Calculated properties

TiSiC2 (space group R3m) (R3m order with 38% unlike pairs) was studied in HSE06 hybrid DFT (remark: doubtful: it includes the strain energy of another functional's geometry), where its relative energy taking the R3m atomic ordering with 25% unlike-species pairs as zero equals 24.26 meV per atom.
Within BLYP, Cs2KMoBrCl5 (space group I4mm) is found to have an average volume per atom of 34.6 A^3/atom.
HfNbS4 (space group P-3m1) (+0.8% uniaxial strain along [1-100]) was studied in r²SCAN+rVV10, where its DOS near EF (about ±0.4 eV) equals 0.345 states/eV per atom, its strain energy per atom equals 0.593 meV per atom and its longitudinal stress in uniaxial tension (+) or compression (−) equals 1.150 GPa.
Cr2TiW2N5 (space group P3m1) (P3m1 order with 10% unlike pairs) was studied in BEEF-vdW, where its net magnetization equals 0.18 μB per atom.